First-principles data

| crystal | space group | functional | wavenumber of the lowest-lying optical phonon at the Brillouin zone centre (negative if imaginary) [cm-1] |
|---|---|---|---|
| Zr4CrAlN2 | P-6m2, hexagonal | MACE-MPA-0 (machine-learned potential) | 52.31 |
| U2Fe3Sn | P63/mmc, hexagonal | MACE-MPA-0 (machine-learned potential) | 18.22 |